Calculated properties

Calculations on Tm3B5O12 in #53 with DFT (r2SCAN) (remark: 4f moments left out) yield a magnetic moment per atom of 0.0 Bohr magnetons per atom.

With DFT (r2SCAN), we obtain for Al12Ga in #2 a magnetic moment per atom of 0.0 Bohr magnetons per atom.

With r2SCAN+rVV10, we obtain for LaKO2 in #166 a magnetic moment per atom of 0.0 Bohr magnetons per atom.

Calculations on Ir3Co2 in #194 with DFT (r2SCAN) yield a magnetic moment per atom of 0.0 Bohr magnetons per atom.

With hybrid DFT (HSE06), we obtain for Zr2HfO6 in #14 a magnetic moment per atom of 0.0 Bohr magnetons per atom.

Calculations on HfCs2S4 in #63 with r2SCAN+rVV10 yield a magnetic moment per atom of 0.0 Bohr magnetons per atom.

With DFT (r2SCAN), we obtain for FeB3 in #25 a magnetic moment per atom of 0.0 Bohr magnetons per atom.

With r2SCAN+rVV10, we obtain for caesium metaborate in #167 a magnetic moment per atom of 0.0 Bohr magnetons per atom.

Calculations on CaLaIrSn in Pnma with DFT (r2SCAN) (remark: the magnetic order is undecided) yield a magnetic moment per atom of 0.2 Bohr magnetons per atom.

With r2SCAN+D4, we obtain for hydridosilsesquioxane in #160 a magnetic moment per atom of 0.0 Bohr magnetons per atom.

With DFT (r2SCAN), we obtain for TiFeSr2O6 in #225 (remark: the magnetic order is undecided) a magnetic moment per atom of 0.0 Bohr magnetons per atom.

Calculations on Al7PtRhTi in #107 with DFT (r2SCAN) yield a magnetic moment per atom of 0.0 Bohr magnetons per atom.

With r2SCAN+rVV10, we obtain for KPdTe in P4/nmm a magnetic moment per atom of 0.0 Bohr magnetons per atom.

With DFT (r2SCAN), we obtain for Pt11Ge6 in #115 a magnetic moment per atom of 0.0 Bohr magnetons per atom.

Calculations on HfCaSiO5 in #15 with DFT (r2SCAN) yield a magnetic moment per atom of 0.0 Bohr magnetons per atom.

Calculations on CeScSb2 in Fd-3m with DFT (r2SCAN) (remark: the magnetic order is undecided) yield a magnetic moment per atom of 0.0 Bohr magnetons per atom.

Calculations on RuBa4O5 in #71 with DFT (r2SCAN) yield a magnetic moment per atom of 0.0 Bohr magnetons per atom.

With r2SCAN+rVV10, we obtain for BeRb2SiTe2Se2 in #15 a magnetic moment per atom of 0.0 Bohr magnetons per atom.

Calculations on LiGaAl2O2N2 in Pmc21 with hybrid DFT (HSE06) yield a magnetic moment per atom of 0.0 Bohr magnetons per atom.

With r2SCAN+rVV10, we obtain for Sc7GeS5 in Cmcm a magnetic moment per atom of 0.0 Bohr magnetons per atom.

With DFT (r2SCAN), we obtain for In8BiAg7Cs16Cl48 in #225 a magnetic moment per atom of 0.0 Bohr magnetons per atom.

Calculations on TiThGaBaN3 in #63 with DFT (r2SCAN) yield a magnetic moment per atom of 0.0 Bohr magnetons per atom.

Calculations on Hf2Y3RbO9 in #4 with r2SCAN+rVV10 yield a magnetic moment per atom of 0.0 Bohr magnetons per atom.

With DFT (r2SCAN), we obtain for NaMgSbO4 in I-42d a magnetic moment per atom of 0.0 Bohr magnetons per atom.

With DFT (r2SCAN), we obtain for Zr3EuC2N2 in #166 (remark: the magnetic order is undecided) a magnetic moment per atom of 0.0 Bohr magnetons per atom.

With r2SCAN+rVV10, we obtain for NdNiBN in P4/nmm (remark: 4f moments left out) a magnetic moment per atom of 0.0 Bohr magnetons per atom.

Calculations on BeSiAs2 in #33 with r2SCAN+rVV10 yield a magnetic moment per atom of 0.0 Bohr magnetons per atom.

With optB86b-vdW, we obtain for 2H-CuYO2 a magnetic moment per atom of 0.0 Bohr magnetons per atom.

Calculations on Ge3As4 in #215 with hybrid DFT (HSE06) yield a magnetic moment per atom of 0.0 Bohr magnetons per atom.

With hybrid DFT (HSE06), we obtain for SrCu7Mn4GaGe3Se16 in P1 a magnetic moment per atom of 0.0 Bohr magnetons per atom.

With DFT (r2SCAN), we obtain for Ca6Sc4Mg19 in F-43m (remark: the magnetic order is undecided) a magnetic moment per atom of 0.1 Bohr magnetons per atom.

Calculations on Sn12Pt11ZnTe12 in #1 with r2SCAN+rVV10 yield a magnetic moment per atom of 0.0 Bohr magnetons per atom.